DFT results

Task: estimate the DFT (LDA) result for beta-zinc molybdenum oxide.
Answer: net magnetic moment μ 0.00 μB per atom

Q: What does hybrid DFT (HSE06) give for Cs3BiF6 in Fm-3m?
A: The net magnetic moment μ is 0.00 μB per atom.

Q: What does DFT (r2SCAN) give for ThZnP2 in P3m1?
A: The net magnetic moment μ is 0.00 μB per atom.

Q: What does DFT (r2SCAN) give for Y2Zn3Si in P3m1?
A: The net magnetic moment μ is 0.00 μB per atom.

Task: estimate the DFT (r2SCAN) result for Pd2AuH2 in Imm2.
Answer: net magnetic moment μ 0.00 μB per atom

Task: estimate the optB86b-vdW result for GeBrCl in Pmn21.
Answer: net magnetic moment μ 0.00 μB per atom

Q: What does DFT (r2SCAN) give for Ba6CdSn3Nb2O18 in P-3m1?
A: The net magnetic moment μ is 0.00 μB per atom.

Q: What does DFT (r2SCAN) give for zirconium diarsenide in P4/nmm?
A: The net magnetic moment μ is 0.00 μB per atom.

Q: What does rev-vdW-DF2 give for Ge2ICl7 in Pm?
A: The net magnetic moment μ is 0.00 μB per atom.

Task: estimate the r²SCAN+U result for K2NiF5 in P4/mmm.
Answer: net magnetic moment μ 0.00 μB per atom

Task: estimate the DFT (r2SCAN) result for YNiH3 in Pm-3m.
Answer: net magnetic moment μ 0.00 μB per atom

Task: estimate the DFT (r2SCAN) result for KLaZr2O6 in Cm.
Answer: net magnetic moment μ 0.00 μB per atom

Task: estimate the DFT (r2SCAN) result for Na3H(OH)2 in C2.
Answer: net magnetic moment μ 0.00 μB per atom

Q: What does rev-vdW-DF2 give for BiAsTeSe2 in R3m?
A: The net magnetic moment μ is 0.00 μB per atom.

Q: What does r²SCAN+rVV10 give for AgVF6 in R-3?
A: The net magnetic moment μ is 0.00 μB per atom.

Task: estimate the HSE06+D3 result for Lu2CBr2 in R-3m.
Answer: net magnetic moment μ 0.00 μB per atom

Q: What does DFT (r2SCAN) give for TcRh5 in P4/mmm?
A: The net magnetic moment μ is 0.00 μB per atom.

Q: What does DFT (r2SCAN) give for Rb(AsF3)(BF4) in R3?
A: The net magnetic moment μ is 0.00 μB per atom.

Task: estimate the DFT (r2SCAN) result for half-Heusler ScPtSb in F-43m.
Answer: net magnetic moment μ 0.00 μB per atom

Q: What does DFT (r2SCAN) give for Ca2AuSiI in R3m?
A: The net magnetic moment μ is 0.00 μB per atom.

Task: estimate the DFT (r2SCAN) result for TcFeOsGe in F-43m.
Answer: net magnetic moment μ 0.00 μB per atom

Q: What does DFT (r2SCAN) give for Ag5O2 in R-3m?
A: The net magnetic moment μ is 0.00 μB per atom.

Q: What does DFT (r2SCAN) give for neodymium orthoantimonate in P2_1/c (remark: 4f moments left out)?
A: The net magnetic moment μ is 0.00 μB per atom.

Q: What does DFT (r2SCAN) give for Zr5Ti in P-62m?
A: The net magnetic moment μ is 0.00 μB per atom.